Calculated properties

At the r2SCAN on HSE06 geometries level, Si_Zr-Ta_Zr in monoclinic zirconium oxide (charge 0, spin 1/2, about C1 symmetry, nucleus: Ta with 7 O at 1.95 to 2.27 Å, part of the defect, 3.74 Å from the atom with the most spin) (remark: this charge is never the stable one) shows a net spin on the atom (in its Voronoi cell) of 0.012 electrons.

According to DD-PBE0 on HSE06 geometries, In_Si-Ni_i in diamond cubic elemental silicon (Fd-3m, #227) (charge 0, spin 1/2, about Cs symmetry, nucleus: Ni with 5 Si at 2.27 to 2.37 Å and 1 In at 2.53 Å, part of the defect and with the most spin) has a net spin on the atom (in its Voronoi cell) of 0.239 electrons.

According to r2SCAN on HSE06 geometries, Sr on Hf's site next to a vacancy of O in monoclinic HfO2 (P21/c) (charge +1, spin 1/2, on the O site with 3 Hf at a mean 2.08 Å, about C1 symmetry, nucleus: Hf with 7 O at 2.04 to 2.26 Å, 2.21 Å from the atom with the most spin) (remark: this charge is never the stable one) has a net spin on the atom (in its Voronoi cell) of -0.009 electrons.

At the PBEsol on HSE06 geometries level, chlorine at the carbon position complexed with vanadium at the silicon position in 4H-carborundum (4H polytype, charge +1, spin 3/2, on the quasi-cubic site of C and the quasi-cubic site of Si, about Cs symmetry, nucleus: Si with 3 C at 1.83 to 1.84 Å, 1 Cl at 2.55 Å and 2 Si at 2.61 to 2.63 Å, 4.05 Å from the atom with the most spin) shows a net spin on the atom (in its Voronoi cell) of 0.284 electrons.

At the HSE06 level, Ta_Hf in ordered Hf0.5Zr0.5O2 (Pc, #7) (polar orthorhombic phase, Hf and Zr in alternate (001) planes, charge -1, spin 1, about C1 symmetry, nucleus: Ta with 7 O at 2.11 to 2.30 Å, part of the defect and with the most spin) shows a net spin on the atom (in its Voronoi cell) of 1.273 electrons, a net s spin on the atom (in its PAW sphere) of 0.129 electrons, a net p spin on the atom (in its PAW sphere) of 0.002 electrons, a net d spin on the atom (in its PAW sphere) of 1.227 electrons and a net f spin on the atom (in its PAW sphere) of 0.002 electrons.